DFT results

formula  symmetry  case  method  remark  magnetic moment per atom [μ_B/atom]
MnPd6In  Cmmm  -  EV93  -  0.6
Sc2FeVO6  R3  -0.8% biaxial strain in the (0001) plane  r²SCAN  doubtful: the run may have ended in a false, metastable or unconverged electronic or spin state  0.6
Cr3NiP4  Pm  -  PBEsol  -  0.2
Co5Pt2Pd  R3m  spins ferromagnetic  PBEsol  -  1.2
iron distannide  No. 140  (001)-plane biaxial strain: -1.6%  r²SCAN+rVV10  -  0.6
Fe14AlSn  No. 65  -  PBEsol  -  1.9
AgHoO2  R-3m  on the lattice of NaHoO2  LDA  -  1.0
Ni3In  No. 221  shear strain of +1.8% between the [110] and [001] directions  WC  -  0.1
BiVCl6  No. 148  +2% strain along the [0001] axis, no transverse cell relaxation  BEEF-vdW  -  0.2
MnRuZnGa  No. 216  FM configuration  PBEsol  -  0.8
Sr2CoPd3Al4  No. 115  -  MS-PBEl  -  0.1
VRuFePt  No. 47  -  PBEsol+SOC  doubtful  0.5
Cs2Li2RhO4  No. 71  (001)-plane biaxial strain: +1%  r²SCAN  -  0.1
Ca2MnSbO6  C2/m  +1.2% shear strain between [001] and [010]  AK13  not the ground state  0.4
Zn2CrS4  No. 42  -  rev-vdW-DF2  -  0.3
Co4Ga3Ge  No. 146  -  PBEsol  -  0.2